Relaxed structures from a DFT study of interstitial N in GaAs (F-43m)

They can include metastable forms, forms that only their symmetry keeps from distorting, and reference structures, such as a clean host or a free molecule. Many lattices were held, and may come from another functional. Learned potentials proposed many of the starting structures, and made any amorphous part.

A supercell with the defect (32 As, 32 Ga and 1 N atoms, charge -1), relaxed in r2SCAN:
65
Lattice="0 0 -11.3358 11.3362 0 0 0 -11.3362 0" pbc="T T T"
Ga 0.006 -11.32 -11.309
Ga 2.896 -8.496 -11.313
Ga 0.017 -5.68 -11.333
Ga 8.534 -2.843 -11.264
As 7.055 -9.914 -9.955
As 1.43 -9.891 -9.911
As 9.909 -7.08 -9.922
As 4.245 -7.022 -9.88
As 1.441 -4.252 -9.928
As 7.057 -4.254 -9.903
As 4.255 -1.404 -9.94
As 9.951 -1.406 -9.912
Ga 8.515 -11.318 -8.564
Ga 0.002 -8.488 -8.508
Ga 5.66 -8.49 -8.514
Ga 8.482 -5.671 -8.502
Ga 0.002 -2.842 -8.53
Ga 5.635 -2.825 -8.49
Ga 2.831 0 -8.515
Ga 2.852 -5.594 -8.432
As 7.162 -1.439 -7.169
As 4.277 -9.94 -7.09
As 9.884 -9.887 -7.115
As 1.431 -7.085 -7.087
As 7.07 -7.081 -7.076
As 9.938 -4.275 -7.105
As 1.362 -1.399 -7.144
As 4.204 -4.132 -6.964
Ga 5.838 -11.312 -5.77
Ga 11.304 -11.31 -5.721
Ga 2.856 -8.508 -5.681
Ga 8.515 -8.474 -5.652
Ga 11.31 -5.719 -5.664
Ga 5.648 -5.649 -5.669
Ga 8.533 -2.845 -5.689
Ga 2.621 -2.761 -5.567
As 1.366 -9.875 -4.303
As 7.138 -9.885 -4.252
As 7.158 -4.312 -4.274
As 9.931 -1.416 -4.262
As 4.252 -7.089 -4.249
As 9.925 -7.106 -4.231
As 1.315 -4.315 -4.233
N 3.115 -1.576 -4.233
As 4.841 -1.033 -3.896
Ga 2.579 -0.196 -3.016
Ga 8.531 -11.331 -2.826
Ga 5.603 -8.582 -2.827
Ga 0.024 -8.485 -2.813
Ga 2.829 -5.653 -2.849
Ga 8.495 -5.728 -2.815
Ga 5.881 -2.871 -2.796
Ga 11.273 -2.882 -2.809
As 4.106 -9.997 -1.482
As 4.28 -4.21 -1.472
As 9.939 -9.904 -1.403
As 1.453 -7.084 -1.394
As 7.03 -7.122 -1.427
As 9.877 -4.293 -1.38
As 1.328 -1.461 -1.375
As 7.194 -1.423 -1.336
Ga 5.636 -11.316 -0.074
Ga 8.487 -8.493 -0.01
Ga 5.647 -5.649 -0.02
Ga 2.848 -2.825 -0.024

A supercell with the defect (32 As, 32 Ga and 1 N atoms, charge -1), relaxed in HSE06:
65
Lattice="0 0 -11.3358 11.3362 0 0 0 -11.3362 0" pbc="T T T"
Ga 0.001 -11.318 -11.305
Ga 2.897 -8.509 -11.322
Ga 0.016 -5.68 -11.331
Ga 8.537 -2.843 -11.259
As 7.047 -9.919 -9.962
As 1.431 -9.893 -9.91
As 9.908 -7.082 -9.923
As 4.242 -7.028 -9.883
As 1.44 -4.251 -9.927
As 7.055 -4.257 -9.906
As 4.25 -1.405 -9.939
As 9.953 -1.406 -9.906
Ga 8.508 -11.318 -8.568
Ga 0.001 -8.49 -8.507
Ga 5.659 -8.494 -8.516
Ga 8.483 -5.669 -8.503
Ga 0.008 -2.841 -8.523
Ga 5.629 -2.833 -8.493
Ga 2.833 0.001 -8.508
Ga 2.85 -5.596 -8.432
As 7.161 -1.447 -7.178
As 4.28 -9.941 -7.086
As 9.877 -9.886 -7.118
As 1.431 -7.087 -7.086
As 7.068 -7.079 -7.082
As 9.938 -4.272 -7.106
As 1.367 -1.397 -7.134
As 4.196 -4.129 -6.959
Ga 5.853 -11.314 -5.775
Ga 11.296 -11.308 -5.723
Ga 2.857 -8.509 -5.678
Ga 8.521 -8.461 -5.655
Ga 5.645 -5.65 -5.673
Ga 11.319 -5.707 -5.666
Ga 8.532 -2.845 -5.688
Ga 2.641 -2.73 -5.538
As 1.352 -9.868 -4.306
As 7.148 -9.88 -4.259
As 7.159 -4.318 -4.279
As 9.929 -1.417 -4.262
As 4.253 -7.09 -4.248
As 9.933 -7.094 -4.233
As 1.326 -4.305 -4.228
N 3.154 -1.54 -4.225
As 4.88 -1.006 -3.876
Ga 2.544 -0.206 -3.025
Ga 8.53 -11.332 -2.825
Ga 5.602 -8.597 -2.835
Ga 0.019 -8.481 -2.81
Ga 2.831 -5.656 -2.845
Ga 8.491 -5.732 -2.816
Ga 5.887 -2.876 -2.801
Ga 11.266 -2.889 -2.804
As 4.097 -10.019 -1.503
As 4.282 -4.21 -1.472
As 9.935 -9.904 -1.403
As 1.453 -7.085 -1.393
As 7.024 -7.13 -1.431
As 9.87 -4.299 -1.377
As 1.314 -1.465 -1.369
As 7.196 -1.429 -1.336
Ga 5.629 -11.325 -0.083
Ga 8.483 -8.494 -0.009
Ga 5.646 -5.655 -0.022
Ga 2.847 -2.827 -0.026

A supercell with the defect (32 As, 32 Ga and 1 N atoms, charge -1), relaxed in PBEsol:
65
Lattice="0 0 -11.3358 11.3362 0 0 0 -11.3362 0" pbc="T T T"
Ga 11.332 -11.315 -11.298
Ga 2.91 -8.523 -11.324
Ga 0.02 -5.686 -11.333
Ga 8.543 -2.852 -11.241
As 7.044 -9.919 -9.969
As 1.43 -9.888 -9.911
As 9.906 -7.084 -9.926
As 4.238 -7.022 -9.888
As 1.441 -4.252 -9.931
As 7.052 -4.266 -9.904
As 4.251 -1.405 -9.943
As 9.958 -1.405 -9.897
Ga 8.507 -11.314 -8.572
Ga 2.833 -11.332 -8.513
Ga -0.001 -8.49 -8.506
Ga 5.66 -8.489 -8.524
Ga 8.486 -5.673 -8.501
Ga 0.019 -2.84 -8.516
Ga 5.621 -2.843 -8.498
Ga 2.851 -5.591 -8.429
As 7.166 -1.46 -7.195
As 4.283 -9.937 -7.095
As 9.873 -9.883 -7.118
As 1.431 -7.086 -7.087
As 7.07 -7.085 -7.082
As 9.943 -4.273 -7.106
As 1.38 -1.395 -7.124
As 4.189 -4.121 -6.948
Ga 5.855 -11.325 -5.803
Ga 11.294 -11.306 -5.726
Ga 2.861 -8.507 -5.682
Ga 5.643 -5.654 -5.682
Ga 11.324 -5.705 -5.664
Ga 8.533 -2.846 -5.69
Ga 8.521 -8.464 -5.645
Ga 2.653 -2.717 -5.514
As 1.344 -9.858 -4.311
As 7.139 -9.894 -4.263
As 7.152 -4.318 -4.288
As 9.928 -1.416 -4.263
As 4.252 -7.089 -4.249
As 9.929 -7.085 -4.231
As 1.325 -4.296 -4.223
N 3.17 -1.522 -4.194
As 4.907 -0.964 -3.856
Ga 2.512 -0.195 -3.01
Ga 8.529 -11.333 -2.823
Ga 5.595 -8.609 -2.847
Ga 0.015 -8.471 -2.808
Ga 2.832 -5.653 -2.844
Ga 8.479 -5.731 -2.813
Ga 5.896 -2.87 -2.802
Ga 11.251 -2.893 -2.8
As 4.096 -10.045 -1.52
As 4.285 -4.202 -1.48
As 9.936 -9.902 -1.404
As 1.462 -7.09 -1.39
As 7.011 -7.139 -1.44
As 9.863 -4.307 -1.371
As 1.297 -1.472 -1.361
As 7.212 -1.439 -1.328
Ga 5.638 -11.335 -0.089
Ga 8.48 -8.493 -0.015
Ga 5.643 -5.655 -0.03
Ga 2.849 -2.826 -0.029

A supercell with the defect (32 As, 32 Ga and 1 N atoms, charge -1), relaxed in RPBE:
65
Lattice="0 0 -11.3358 11.3362 0 0 0 -11.3362 0" pbc="T T T"
Ga 11.323 -11.307 -11.29
Ga 2.916 -8.517 -11.322
Ga 8.55 -2.852 -11.229
As 7.039 -9.916 -9.979
As 1.43 -9.882 -9.911
As 9.908 -7.078 -9.927
As 4.239 -7.015 -9.885
As 1.447 -4.251 -9.935
As 7.047 -4.269 -9.906
As 4.255 -1.402 -9.947
As 9.958 -1.401 -9.882
Ga 8.495 -11.306 -8.572
Ga 2.835 -11.328 -8.519
Ga 5.66 -8.487 -8.53
Ga 11.334 -8.486 -8.506
Ga 8.485 -5.669 -8.502
Ga 0.028 -2.842 -8.516
Ga 5.618 -2.845 -8.501
Ga 2.85 -5.586 -8.424
As 7.165 -1.466 -7.196
As 4.284 -9.936 -7.1
As 9.867 -9.879 -7.12
As 1.433 -7.087 -7.086
As 7.071 -7.085 -7.085
As 9.948 -4.273 -7.109
As 1.39 -1.392 -7.124
As 4.19 -4.117 -6.945
Ga 5.839 -0.003 -5.808
Ga 11.292 -11.305 -5.734
Ga 2.867 -8.507 -5.684
Ga 5.642 -5.656 -5.687
Ga 11.32 -5.709 -5.666
Ga 8.541 -2.843 -5.693
Ga 8.519 -8.46 -5.645
Ga 2.66 -2.716 -5.511
As 1.344 -9.855 -4.318
As 7.138 -9.9 -4.273
As 7.161 -4.324 -4.297
As 9.932 -1.414 -4.263
As 4.259 -7.093 -4.248
As 9.929 -7.087 -4.226
As 1.324 -4.299 -4.227
N 3.167 -1.565 -4.135
As 4.907 -0.958 -3.839
Ga 2.498 -0.187 -2.994
Ga 2.833 -5.652 -2.85
Ga 8.527 -11.332 -2.826
Ga 5.594 -8.622 -2.849
Ga 0.02 -8.472 -2.806
Ga 8.474 -5.736 -2.809
Ga 5.908 -2.875 -2.813
Ga 11.25 -2.896 -2.8
As 4.085 -10.048 -1.522
As 4.286 -4.197 -1.492
As 9.934 -9.9 -1.406
As 1.469 -7.09 -1.391
As 7.005 -7.145 -1.44
As 9.86 -4.308 -1.369
As 1.283 -1.472 -1.346
As 7.219 -1.443 -1.324
Ga 5.636 0.001 -0.102
Ga 8.483 -8.488 -0.015
Ga 0.024 -5.684 -0.001
Ga 5.638 -5.651 -0.04
Ga 2.853 -2.823 -0.035
